Calculated properties

Compound  Symmetry  System  Method  Remark  Result
Ni7Si4  P-6m2  +3% biaxial strain in the (0001) plane, other dimensions held  PBEsol  -  near-Fermi-level density of states (DOS, window half-width ≈ 0.4 eV) 0.525 states/eV per atom; elastic strain energy 31.04 meV atom⁻¹; mean in-plane stress σ∥ (positive = tensile) 14.03 GPa
AuGeSc  P4/nmm  -  WC  -  near-Fermi-level density of states (DOS, window half-width ≈ 0.4 eV) 0.509 states/eV per atom
LiZn2  P6_3/mmc  -  PBEsol  doubtful  near-Fermi-level density of states (DOS, window half-width ≈ 0.4 eV) 0.284 states/eV per atom
Pb3C2Ge  P3m1  at 3 GPa  PBEsol  -  near-Fermi-level density of states (DOS, window half-width ≈ 0.4 eV) 0.238 states/eV per atom